{"compound": "interstitially incorporated Ru in amorphous Si3N4", "system": "charge +2, Fermi level at mid-gap, mean over cells' lowest sites", "method": "r2SCAN", "remark": "not checked against measurements; a learned potential made the glass; the guest binds to a flaw of the glass in some cells", "dissolution energy relative to bulk Ru [eV]": 3.91, "insertion energy relative to an isolated Ru atom [eV]": -2.36}
{"compound": "an adlayer of SiCl on Si-terminated hexagonal MoSi2(10-11)", "system": "1.07 nm² cell", "method": "optB88-vdW//rev-vdW-DF2", "remark": "not checked against measurements; at best metastable in rev-vdW-DF2", "ΔEf per adsorbate at θ = 11.2 nm⁻² (ref. SiH4(g), HCl(g), H2(g)) [eV]": -0.79}
{"compound": "elementary step CH2C(C)CCHCHC* + * → CCHCHC* + CH2CC* on Ru(0001)", "method": "optB88-vdW//rev-vdW-DF2", "remark": "the same calculation in rev-vdW-DF2 missed its lab check", "forward barrier Ea,fwd, referenced to the adsorbed reactant [eV]": 0.71}
{"compound": "adsorbed layer of O atoms on Si-terminated Mo5Si3(110)", "system": "1.01 nm² cell", "method": "rev-vdW-DF2", "remark": "not checked against measurements; lies above a mixture of thinner and denser layers in rev-vdW-DF2", "adlayer formation energy per adsorbate at 11.9/nm², with gas-phase O2 as the reference state [eV]": -3.41}
{"compound": "HF2⁻-mediated Si–N bond breaking in the Si(NH2)3-NHSiH3 cluster model of silicon nitride in water", "system": "3 further explicit waters, etchant at 1 mol/L, associative path", "method": "r²SCAN-D4/SMD//B3LYP-D4", "remark": "this method missed its lab check; probably overstates the barrier, as another protonated group would leave first; ωB97M-V's Si-N barriers are far below those from measured etch rates", "ΔG‡(25 °C, largest rise from reactants or any earlier minimum) [kJ mol⁻¹]": 57.1, "base-10 logarithm of the per-bond Eyring rate in s⁻¹ at 25 °C and an etchant concentration of 1 mol L⁻¹": 2.8}
{"compound": "Si (silicon)", "system": "C at an interstitial site (C_i), charge -1, spin 1/2, about Cs symmetry", "method": "HSE06", "net unpaired spin on all carbon atoms combined [electrons]": 0.01, "net unpaired spin on all silicon atoms combined [electrons]": 0.98}
{"compound": "charge-compensated Ba-doped tetragonal HfO2 (P42/nmc) with Ba on 3.12% of cation sites and vacancies on 1.56% of O sites", "system": "clamped to the polar phase's (111) plane at +3% biaxial strain, in its own lowest orientation, one quasi-random Hf31BaO63 cell", "method": "r2SCAN", "remark": "not checked against measurements; the tetragonal cell is distorted, and is tetragonal only on average", "computed Eg (counting any defect levels) [eV]": 4.7}
{"compound": "Pt2Si (diplatinum silicide)", "space_group": "I4/mmm, no. 139", "system": "(103) facet, outer planes as cut: Pt/Pt/Si/Pt at depths of 0.0/0.9/1.3/1.8 Å, axes: 4.0 × 4.0 × 6.0 Å", "method": "rev-vdW-DF2", "remark": "not checked against measurements", "vacuum work function [eV]": 5.5, "experiment": "Pt2Si (I4/mmm): work function = 5.6 eV"}
{"compound": "clean Si(001)-(2×1)", "system": "reaction SiH2Cl2(g) → SiHCl2* + H* (dissociative adsorption; SiHCl2 goes to the C atom and H to the Si atom) at the two atoms of one dimer (bare Si and bare C), 2.36 nm² cell", "method": "RPBE//r²SCAN+rVV10", "remark": "not checked against measurements", "ΔE_ads before reaction (negative if bound) [eV]": 0.31, "reaction energy with the separated reactants as the zero of energy, to the product [eV]": -1.61}
{"compound": "Co ad-cluster of 6 atoms on Ir(111)", "system": "unreacted with the surface", "method": "r²SCAN+rVV10", "remark": "this method missed its lab check; a larger cell may hold a lower, longer shape", "energy of the heaped or upright form less the flat-lying form [eV]": 0.85}
{"compound": "reaction Rh(acac)3* → Rh(CH3C(O)CHC(CH2)O)(acac)2* + H* on Rh(111) precovered with 10.2 Si per nm²", "system": "1.57 nm² cell, acac: acetylacetonate", "method": "harmonic transition-state theory on RPBE//rev-vdW-DF2", "remark": "the barrier may be too high, as the path starts above the reactants' lowest state; the surface itself rearranges; may be too fast, as any rise to the separated fragments isn't counted; the reactant is unbound in this method, so this means little", "log10 of the forward rate coefficient in s⁻¹ at 200 °C": -5.3, "log10 of the forward rate coefficient in s⁻¹ at 300 °C": -2.4, "log10 of the forward rate coefficient in s⁻¹ at 400 °C": -0.3}
{"compound": "Ti-doped polar orthorhombic ZrO2 (Pca2₁) with Ti on 6.25% of cation sites", "system": "clamped to the polar phase's (001) plane at 0% biaxial strain, in its own lowest orientation, one quasi-random Zr30Ti2O64 cell", "method": "HSE06 on r²SCAN+rVV10 geometries", "remark": "not checked against measurements", "computed Eg (counting any defect levels) [eV]": 4.7}
{"compound": "Al6Re", "space_group": "Cmcm, no. 63", "system": "Re-on-Al antisite defect (Re_Al), the 8f Al site", "method": "LAK + defect scattering theory", "remark": "not checked against measurements; only the initial slope, as a whole at.% may add far less", "Tr(Δρ0)/(3c) (c → 0) [μΩ cm per at.%]": 92.8}
{"compound": "the gas-phase dissociation HfCl3(NH3)⁻ → HfCl2(NH3)⁻ + Cl", "method": "ωB97M-V//ωB97X-D3(BJ)", "remark": "not checked against measurements", "ΔE_diss(0 K) [eV]": 5.68}
{"compound": "(0001)-oriented wurtzite Al0.67Sc0.33N between shorted (111)-oriented platinum electrodes", "system": "8 cation planes thick, ordered alloy with zigzag chains of the rarer cation, at +1% biaxial strain, fcc Pt strained to fit the film, abrupt single-domain model", "method": "TASK on r²SCAN+rVV10 geometries", "remark": "the same calculation in HSE06 missed its lab check", "electron Schottky barrier height with polarization pointing away from the interface [eV]": 2.21, "Schottky barrier for electrons ΦBn (P toward the contact) [eV]": 2.43, "EF − EV at the interface that the polarisation points away from [eV]": 1.50, "hole barrier height for polarization directed toward the interface [eV]": 1.28}
{"compound": "Cu2Al3", "space_group": "P-3m1, no. 164", "system": "Al vacancy (V_Al), site of multiplicity 1 and symmetry -3m.", "method": "PBEsol + dilute-defect thermodynamics with r²SCAN vibrations", "remark": "the same calculation in r2SCAN missed its lab check on diffusion in compounds", "base-10 logarithm of the equilibrium number of defects per lattice site at 400 °C in the stoichiometric compound": -5.2, "base-10 logarithm of the equilibrium number of defects per lattice site at 400 °C in off-stoichiometric material with 0.2 at.% excess aluminum": -5.2, "base-10 logarithm of the equilibrium number of defects per lattice site at 400 °C in off-stoichiometric material with 0.2 at.% excess copper": -5.2}
{"compound": "interstitially incorporated Ga in amorphous Al2O3", "system": "charge +3, mean over cells' lowest sites", "method": "r2SCAN", "remark": "a learned potential made the glass", "net Bader charge of Ga [e]": 1.97, "total spin magnetic moment [μB]": 0}
{"compound": "pre-reaction complex of the gas-phase oxidative addition RhCl(PF3)2 + HI → RhHClI(PF3)2", "system": "singlet", "method": "r²SCAN-D4//ωB97X-D3(BJ)", "remark": "not checked against measurements", "H_rel (298 K, separated reactants as zero) [kJ mol⁻¹]": -75.5}
{"compound": "amorphous Ga2O3", "system": "O atom (bonded to 3 Ga; 3.08 Å from the defect) at an O vacancy holding one H (charge -1; as H on metal; the missing O was bonded to 3 Ga; nearest metals Ga at 1.6 Å, Ga at 1.6 Å, Ga at 2.1 Å, Ga at 3.3 Å and Ga at 3.4 Å)", "method": "LAK on r²SCAN geometries", "remark": "such values missed their lab check; a learned potential made the glass; metals trap two of the electrons, and in HSE06 such forms are almost never as stable as charge +1; the sign means little, as η is near 1", "¹⁷O quadrupole coupling C_Q (eQV_zz/h) [MHz]": -3.22}
{"compound": "InGaZnO4 (amorphous, quench rate = 270 K/ps)", "system": "O atom (bonded to 1 In, 1 Ga and 1 Zn; 2.77 Å from the defect) at interstitial H (charge -1; as H on metal; nearest metals In at 1.8 Å, Zn at 2.1 Å, In at 2.8 Å, Ga at 3.1 Å and Zn at 3.3 Å)", "method": "LAK on r²SCAN geometries", "remark": "such values missed their lab check; a learned potential made the glass; usually not the lowest form at this charge; includes a lasting rearrangement of the glass", "¹⁷O quadrupole coupling C_Q (eQV_zz/h) [MHz]": -3.00}
{"compound": "dissociation of an isolated SiH(NiPr2) molecule into Si(NiPr2) and H⁻ upon capture of a free electron", "method": "ωB97M-V//ωB97X-D3(BJ)", "remark": "not checked against measurements", "thermochemical onset at 0 K [eV]": 2.51}
{"compound": "cleavage of the In–N bond by HBr in water for the In(OH)2(H2O)-NH2 cluster model of InN", "system": "3 further explicit waters, etchant at 1 mol/L, its parts already together, a path on which the metal first binds the new group", "method": "LC-ωPBE-D3(BJ)/SMD//B3LYP-D4", "remark": "this method missed its lab check; the change with temperature is unreliable; the metal has fewer neighbors than in many solids, so may react far more easily than its film; the metal may hold too few waters; ωB97M-V's barriers on metals are below measured ones", "log10 k (Eyring, per bond, k in s⁻¹, 80 °C, 1 M preassociated etchant)": 6.3}
{"compound": "AlOF (amorphous)", "system": "reaction Al* + 3 F* + 2 HNMe2(g) → Al vacancy + AlF(NMe2)2(g) + 2 HF(g) at a top Al atom (originally bonded to 4 F and 2 O), in a rebuilt form of the surface, 1.39 nm² cell", "method": "r²SCAN+rVV10", "remark": "this method missed its lab check on which materials etch; one site of one small amorphous model", "ΔE_rxn per atom removed (overall reaction) [eV]": 7.60}
{"compound": "antipolar orthorhombic (Pbca) ZrO2 with Ce on 6.25% of the cation sites, with the dopants filling adjacent cation planes in turn, normal to the polar phase's c axis", "system": "stress-free, Zr30Ce2O64 cell", "method": "r²SCAN+rVV10", "average Bader charge of Ce [e]": 2.41, "average Bader charge of Zr [e]": 2.69, "average Bader charge of O [e]": -1.34}